* MgMn2F6 (R-3), (0001) surface, 5.1 Å film: DFT-r2SCAN mean distance to the nearest neighbour 2.034 Å, distance between the film's outermost nuclei 1.906 Å, shortest distance between two atoms 2.008 Å
* MnAl₅ (101̄0) surface (P6̄2m, hexagonal), 4.0 Å film: DFT-r2SCAN mean distance to the nearest neighbour 2.659 Å, distance between the film's outermost nuclei 2.789 Å, shortest distance between two atoms 2.633 Å